Simulation summary

Crystal	Symmetry	Case	Method	Remark	Surface energy [J/m²]
Cs1 Ga1 Hf2 O6(010) slab	#71	-	DFT (r2SCAN)	-	0.3
PbIn8O8	Fm-3m	(210) surface	DFT-PBEsol	-	0.4
O4 Ti1 W1(20-1) slab	#12	-	r²SCAN+rVV10	-	1.4
Cs3BiTe3	P213	(111) surface	r²SCAN+rVV10	-	0.3
Cs1 S6 Sn4 Tl3(10-11) slab	#146	-	r²SCAN+rVV10	perhaps lowered by a distortion	0.3
H4 S2 Sc3 Zr1(01-12) slab	#156	-	DFT-PBEsol	-	0.9
Cd1 Ge1 Se4 Zn1(101) slab	#82	-	DFT (r2SCAN)	-	0.3
Pd7Te3	C2/m	(11-2) surface	DFT (r2SCAN)	-	0.3
Be1 Li2 Sn1 Te4(11-1) slab	#6	-	r²SCAN+rVV10	-	0.3
Mg2 Sn1 Te4(211) slab	#82	-	r²SCAN+rVV10	-	0.5
K2 Li4 Lu4 O9(20-1) slab	#12	-	DFT (r2SCAN)	-	1.0
GeI2 (germanium(II) iodide)	#166	(0001) face	r²SCAN+rVV10	-	0.1
wurtzite-derived beryllium silicon nitride(100) slab	-	-	DFT (r2SCAN)	-	2.6
Cs2 Sn2 Te5(100) slab	#15	-	r²SCAN+rVV10	-	0.2
PbSn2GeTe4	R3m	(01-15) surface	r²SCAN+rVV10	-	0.4
H1 La1 Te1(11-20) slab	#187	-	DFT (r2SCAN)	-	0.8
As4 B1 Cu1 Si2(102) slab	#82	-	DFT (r2SCAN)	may be polar	0.8
δ-GeS2	I41/acd	(301) surface	r²SCAN+rVV10	may be polar	0.6
Be3V2O8	R3	(21-31) surface	DFT (r2SCAN)	may be polar	1.0
TiNb3Te3I5	R3m	(01-18) surface	r²SCAN+rVV10	may be polar	0.5
CrB-type scandium monosilicide(111) slab	#63	-	DFT (r2SCAN)	-	1.3
Hg1 O3 V1(01-1) slab	#2	-	DFT (r2SCAN)	-	0.3
Bi1 In1 Sn1(21-31) slab	#194	-	r²SCAN+rVV10	-	0.5
Mo3Sb4AsTe2	I4/mmm	(100) surface	r²SCAN+rVV10	may be polar	1.3
bcc sulfur(VI) fluoride(211) slab	-	-	r²SCAN+rVV10	-	0.0
Ag2 O9 Ti4(11-20) slab	#165	-	DFT (r2SCAN)	-	1.0
N5 Ta2 V1(110) slab	#63	-	DFT (r2SCAN)	-	0.9
Cu5 Pd1 Zn6(12-34) slab	#164	-	DFT (r2SCAN)	-	1.4
Cu2 Sb1 Se2 Te1(010) slab	#44	-	DFT (r2SCAN)	-	0.1
Ru1 Sc2 Tc3(11-21) slab	#194	-	DFT (r2SCAN)	-	2.5
As2 Mg1 Se4(10-1) slab	#12	-	DFT (r2SCAN)	-	0.1
Cd1 Hg4 Sr1(22-41) slab	#174	-	DFT (r2SCAN)	-	0.5